DFT results

crystal; system; method; remark; result
O-In-Ga-Zn glass (14.3 at.% In, 14.3 at.% Ga and 14.3 at.% Zn, balance O); Sr_Zn, avg. over sites; r²SCAN; "the same calculation in HSE06 failed its lab check; a learned potential made the glass"; (+1/0) thermodynamic transition level above the valence band edge 0.02 eV
O-Hf glass (33.3 at.% Hf, balance O); Pt_Hf, avg. over sites; HSE; "this method failed its lab check; a learned potential made the glass"; "(-2/-4) thermodynamic transition level above the valence band edge 3.78 eV; (-2/-4) thermodynamic transition level below the conduction band edge 1.84 eV"
O-Ta glass (28.6 at.% Ta, balance O); Ga_Ta, avg. over sites; HSE; "this method failed its lab check; a learned potential made the glass; the carrier often lies away from the defect; often metastable"; "(-3/-4) thermodynamic transition level above the valence band edge 4.69 eV; (-3/-4) thermodynamic transition level below the conduction band edge 0.20 eV"